Task: estimate the PBEsol on HSE06 geometries result for an O vacancy (charge 0; 5.9 Å into the monoclinic HfO2 from the interface; nearest its centre are Hf at 2.0 Å, Hf at 2.0 Å and Hf at 2.1 Å) in a stack of monoclinic HfO₂(001) film on an amorphous SiO₂ substrate (remark: atoms' shifts narrowly missed their lab check; one small model of the interface).
Answer: defect-induced ΔE_B(O 1s) (initial state, averaged over 3 atoms 2.9 Å from the defect center) 0.04 eV, change in initial-state O 1s binding energy caused by the defect at one atom 3.0 Å from its centre 0.00 eV, change in initial-state O 1s binding energy caused by the defect at one atom 3.3 Å from its centre 0.00 eV, change in initial-state O 1s binding energy caused by the defect at one atom 3.5 Å from its centre -0.01 eV, change in initial-state Hf 4f binding energy caused by the defect at one atom 3.5 Å from its centre 0.00 eV and change in initial-state Hf 4f binding energy caused by the defect at one atom 3.7 Å from its centre 0.03 eV

Task: estimate the PBEsol on HSE06 geometries result for an O vacancy with added S (charge 0; 5.3 Å into the amorphous Al2O3 from the interface; nearest its centre are S at 0.0 Å, Al at 2.2 Å and Al at 2.3 Å) in a stack of a-Al₂O₃ on a-InGaZnO₄ (remark: atoms' shifts narrowly missed their lab check; one small model of the interface).
Answer: change in initial-state O 1s binding energy caused by the defect at one atom 2.9 Å from its centre -0.03 eV, defect-induced initial-state O 1s binding-energy shift for one atom 3.0 Å from the defect center (lower-valued of 2 site types at that distance) -0.12 eV, defect-induced initial-state O 1s binding-energy shift for one atom 3.0 Å from the defect center (higher-valued of 2 site types at that distance) 0.29 eV, mean defect-induced chemical shift of the oxygen 1s binding energy (initial state, 2 atoms, lower-valued of 2 environments at 3.1 Å from the defect centre) 0.04 eV, defect-induced initial-state O 1s binding-energy shift for one atom 3.1 Å from the defect center (higher-valued of 2 site types at that distance) 0.29 eV and change in initial-state Al 2p binding energy caused by the defect at one atom 3.2 Å from its centre 0.17 eV

Q: What does PBEsol on HSE06+D3(BJ) geometries give for interstitial H (charge -1; 1.2 Å into the amorphous HfO2 from the interface; nearest its centre are H at 0.0 Å, Hf at 1.9 Å and O at 2.6 Å) in a stack of monolayer WSe₂ capped with amorphous HfO₂ (remark: atoms' shifts narrowly missed their lab check; one small model of the interface)?
A: The change in initial-state O 1s binding energy caused by the defect at one atom 4.1 Å from its centre is -0.47 eV.

Task: estimate the PBEsol on HSE06 geometries result for Si on C's site (charge +1; spin moment 1 μB; 0.3 Å into the amorphous SiO2 from the interface; nearest its centre are Si at 0.0 Å, O at 1.6 Å and Si at 2.2 Å) in a stack of SiO2 on 4H-SiC(1-100) (remark: atoms' shifts narrowly missed their lab check; one small model of the interface).
Answer: change in initial-state O 1s binding energy caused by the defect at one atom 3.2 Å from its centre 0.27 eV, defect-induced initial-state C 1s binding-energy shift for one atom 3.2 Å from the defect center (lower-valued of 2 site types at that distance) 0.44 eV, defect-induced initial-state C 1s binding-energy shift for one atom 3.2 Å from the defect center (higher-valued of 2 site types at that distance) 0.81 eV, defect-induced ΔE_B(C 1s) (initial state, averaged over 2 atoms 3.3 Å from the defect center) 0.52 eV, change in initial-state O 1s binding energy caused by the defect at one atom 3.3 Å from its centre 0.58 eV and defect-induced initial-state C 1s binding-energy shift for one atom 3.4 Å from the defect center (lower-valued of 2 site types at that distance) 0.49 eV